Computed values

Ti4Fe4Co3IrIn4 (P-43m) by GGA-PBEsol → cell volume per atom 13.6 Å^3/atom
LaScNi2Sn2 (C2/m) by r²SCAN → a-axis length 7.697 Å, lattice parameter b 4.444 Å, c-axis lattice parameter 7.346 Å
Sr2RhH5 (I4mm) by HSE → cell volume per atom 13.8 Å^3/atom
Ta2BP (P63/mmc), neutral P_{i}, vs. pure elements, 32 atoms/cell by HSE (remark: doubtful: it includes the strain energy of another functional's geometry) → ΔE_f 3.71 eV
Zr2B (R3m), neutral Zr vacancy (site 2 of 4), 24-atom cell, Zr-rich by r²SCAN → ΔE_f 4.08 eV
HfZrS2Te2 (P2/m), sheet, 3 layers by r2SCAN+D3(BJ) → cleavage energy E_cl 0.36 J m⁻²
Na (Im-3m), (111) surface, 14.5 Å film by HSE (remark: doubtful) → N(E) within ~0.2 eV of E_F 0.590 states/eV per atom
ZrNi4P2 (P42/mnm), W_{Zr}, 1/4 substitution by rev-vdW-DF2 (remark: doubtful: it includes the strain energy of another functional's geometry) → substitution energy E_sub 3.49 eV
InAl2N3 (Cc), neutral V_{N} (site 1 of 3), 36-atom supercell by HSE → calculated widest gap in the density of states around E_F 2.888 eV, calculated ε(lowest unoccupied) − ε(highest occupied) 0.000 eV
TiSiNbGe3 (C2) by r2SCAN+SOC → N(E) within ~0.2 eV of E_F 0.309 states/eV per atom
Pd2AgZn6 (P-62m) by r²SCAN → N(E) within ~0.2 eV of E_F 0.277 states/eV per atom
Cd3Y3PtCu2 (P-62m) by MS-B86bl → E_form -0.49 eV atom⁻¹
Ta2Co (I4/mcm), Cd_{Co}, 1/8 substitution by r²SCAN → a-axis length 6.174 Å, c-axis lattice parameter 4.966 Å, mean distance between the dopant and its 10 nearest neighbours 2.710 Å, change in average atomic volume 3.121 %
Ti3Mo2Ni (P4/mmm), Zr_{Ti} (14-fold site), 8.33% Zr-doped by HISS → N(E) within ~0.4 eV of E_F 0.811 states/eV per atom
V5Cr3(110) (P4/mmm), 8.2 Å slab by HSE12s → N(E) within ~0.2 eV of E_F 0.668 states/eV per atom
PuOsB4 (Cmmm), (010) surface, 9.4 Å film by HSE (remark: not the ground state) → calculated band gap 0.00 eV